Calculated properties

Ta₂Ca₃NaO₉ (P-3m1) by GGA-PBEsol -> density of electronic states g(E) within roughly 0.4 eV on either side of the Fermi level 0.533 states/eV per atom
SnCuAgTe₃ (P2₁/m), uniaxial strain ∥ [100]: -0.8% by HSE06 -> density of electronic states g(E) within roughly 0.4 eV on either side of the Fermi level 0.358 states/eV per atom